compound	space group	case	method	electron affinity [eV]
ZnO	-	thin (10-10)-oriented layer, ~11 Å thick	DFT-PBE	4.93
KO4I	I41/a, no. 88	(001) face, 6.5 Å slab	DFT-PBE	5.18
lonsdaleite-type Sn	-	(0001) face, 15.1-Å-thick slab passivated with hydrogen	DFT-PBEsol	4.39
Li3Zn2SbO6	C2/m, no. 12	(010) face, 4.6 Å slab	DFT-PBE	3.37